Computed values

We ran r2SCAN meta-GGA on bismuth indium oxide (Bi3In5O12) in No. 230 and found that its average net Bader charge per Bi atom is 1.98 e, its average net Bader charge per In atom is 1.88 e and its average net Bader charge per O atom is -1.28 e.
We ran r2SCAN meta-GGA on scandium palladium boride (Sc2PdB6) in No. 55 and found that its Re(ε) at 633 nm is 6.3 and its ε″(633 nm) is 15.
We ran r2SCAN meta-GGA on ruthenium platinum copper silicide (RuPtCuSi) in No. 216 and found that its per-atom electron population of the occupied Ru(4d) states is 7.6, its band center ε_4d − EF of occupied Ru states is -2.60 eV, its per-atom electron population of the occupied Pt(5d) states is 9.0, its band center ε_5d − EF of occupied Pt states is -4.45 eV, its per-atom electron population of the occupied Cu(3d) states is 9.7 and its band center ε_3d − EF of occupied Cu states is -2.80 eV.
We ran r2SCAN meta-GGA on the Sc-Ga-Sn compound Sc2Ga2Sn in No. 127 and found that its mean Sc Bader volume is 12.5 Å^3, its mean Ga Bader volume is 22.9 Å^3 and its mean Sn Bader volume is 28.3 Å^3.